| compound | symmetry | case | functional | remark | result |
|---|---|---|---|---|---|
| ZB ZnO containing 25% magnesium (cation basis) | - | zero stress, one Zn36Mg12O48 special quasirandom structure (SQS) | DFT (LDA) | not checked against measurements | ΔE vs. wurtzite (B4) 20.3 meV per formula unit |
| amorphous SiO2 with 4.1 OH per nm² | - | reaction C2H6ClOSi* + H* → C2H7ClOSi at a full inhibitor layer of dichlorodimethylsilane (bound by SiMe2Cl2 + H* → SiC2H6Cl* + HCl; 2.8 per nm²), 1.45 nm² cell | transition-state theory on rev-vdW-DF2//r2SCAN+rVV10 | r2SCAN+rVV10 missed its lab check on layers' densities and losses; one patch of a glass that a learned potential made; the slab has a lower form | Arrhenius E_a,fwd at 250 °C 1.70 eV; base-10 logarithm of the forward rate constant in s⁻¹ at 250 °C -3.8; log10(k_rev/s⁻¹) at 250 °C 11.7 |
| gas-phase dissociation Ru(CO)(PMe3) → Ru(CO) + PMe3 | - | - | B2GP-PLYP-D3(BJ)//ωB97X-D3(BJ) | not checked against measurements; a ground state's spin is unsure | energy required to break the bond at T = 0 K 2.26 eV |
| dissociative ionization of gaseous CHBrI into CHI + Br⁺ + 2 e⁻ by electron impact | - | - | CCSD(T)//ωB97X-D3(BJ) | not checked against measurements; a ground state's spin is unsure; spin-contaminated | thermochemical reaction threshold ΔE(0 K) 14.67 eV |
| Ni | Fm-3m | C trapped at a vacancy, ferromagnetic, C next to 6 Ni, including the vacancy's formation, C taken from CH4 with release of H2 | RPBE | not checked against measurements | solution energy without ZPE correction 3.30 eV; dissolution energy including zero-point vibrational energy 2.77 eV |
| first intermediate in the cleavage of the Si–N bond of the SiCN cluster model Si(NH2)3-NHCH3 by OH⁻ in water | - | 3 further explicit waters, etchant at 1 mol/L, associative path; at this point: adduct | ωB97M-V/SMD//B3LYP-D4 | - | Si-N Wiberg bond order (bond to the leaving group) 0.54; IAO charge on the central Si atom 1.69 e; IAO-derived partial atomic charge on the N being displaced -0.80 e; WBI of the newly formed Si–O bond 0.51 |
| gaseous CoF2 | - | name: cobalt difluoride | binary-encounter-Bethe (BEB) theory on Hartree-Fock orbitals with an ωB97M-V threshold | not checked against measurements; Hartree-Fock's electronic state may differ from DFT's | electron-impact total ionization cross section (TICS) at 100 eV 4.91 Å²; electron-impact total ionization cross section (TICS) at 200 eV 4.74 Å²; electron-impact total ionization cross section (TICS) at 500 eV 3.34 Å²; electron-impact total ionization cross section (TICS) at 1000 eV 2.19 Å² |
| product complex of the gas-phase abstraction Ru(C2H5)Cp(CO)2 + OH → Ru(CH3CH)Cp(CO)2 + H2O | - | multiplicity = 2 | PBE0-D3(BJ)//ωB97X-D3(BJ) | not checked against measurements | enthalpy at 298 K with respect to the infinitely separated reactants -115.4 kJ mol⁻¹ |
| product complex of the gas-phase protolysis Ni(CH2CHCH2)Cp + HI → Ni(CH2CHCH2)I + CpH | - | spin-zero state | PW6B95-D3(BJ)//ωB97X-D3(BJ) | not checked against measurements | enthalpy at 298 K with respect to the infinitely separated reactants -56.0 kJ mol⁻¹ |
| reaction Cu(acac)2* → Cu(CH3C(O)CHC(CH2)O)(acac)* + H* on Al-terminated θ-CuAl2(001) precovered with 3.8 CH3 per nm² | - | 1.83 nm² cell, acac: acetylacetonate | harmonic transition-state theory on optB88-vdW//rev-vdW-DF2 | the same calculation in rev-vdW-DF2 missed its lab check on clean surfaces' barriers; the surface itself rearranges; it may split as it lands; the search may have missed a lower arrangement of the layer; may be too fast, as any rise to the separated fragments isn't counted | log10 k_fwd (s⁻¹) at 200 °C 3.8; log10 k_fwd (s⁻¹) at 300 °C 5.3; log10 k_fwd (s⁻¹) at 400 °C 6.3 |
| Hdmap adsorbed on Ni/Si-terminated NiSi(010) (axes b < a < c) | - | Hdmap: 1-dimethylamino-2-propanol | r2SCAN+rVV10//rev-vdW-DF2 | the same calculation in rev-vdW-DF2 missed its lab check | E_ads (negative if bound) -1.66 eV; formation energy with CH4(g), H2O(g), NH3(g) and H2(g) as reference species 3.42 eV |
| vacancy-compensated Y-doped Hf0.5Zr0.5O2 in the antipolar Pbca structure, 6.25% Y on cation sites, 1.56% V_O on O sites | - | film constrained in plane to the (111) net of the polar phase, biaxially strained by -2%, own lowest-energy orientation, alloy modeled by one Hf15Zr15Y2O63 SQS | DFT-PBEsol | not checked against measurements | energy difference from the polar Pca2_1 film, E − E_film(Pca2_1) -10.2 meV per formula unit |
| layered hexagonal AlN co-doped with 8.33 cat% Ca and 8.33 cat% Ti, held flat | - | zero stress, one Al40Ca4Ti4N48 special quasirandom structure (SQS) | DFT-r2SCAN | not checked against measurements | unit-cell parameter a 3.366 angstrom; cell length c 4.233 angstrom |
| otherwise H-terminated Ge(110) | - | band of the rock of SiH3 bonded to Si (2 modes per cell) at the reacting site after the step Si2H6(g) → Si2H5* + H* (at two bonded surface atoms (bare Ge and bare Ge)), cell covering 1.4 square nanometres | r2SCAN+rVV10 | the product may have lower forms | minimum harmonic wavenumber among the band's modes 497 cm⁻¹; max. harmonic freq. in the band 511 cm⁻¹ |
| In-Ga-Zn oxide (amorphous, 1:4:1 metal atomic ratio) | - | O atom (bonded to 3 Ga at 1.81 to 1.94 Å), sample 2, generated by quenching, no defect introduced | HSE06 on r2SCAN geometries | such values missed their lab check; a learned potential made the glass | ¹⁷O quadrupole coupling C_Q (eQV_zz/h) 3.79 MHz |
| polar o-ZrO2 with 6.25% of the cations replaced by Ti | - | (001) growth plane, -3% biaxial strain, disorder represented by a single quasi-random Zr30Ti2O64 supercell | DFT-r2SCAN | not checked against measurements | unit-cell parameter a 5.129 angstrom; b lattice parameter 4.901 angstrom; cell length c 5.178 angstrom |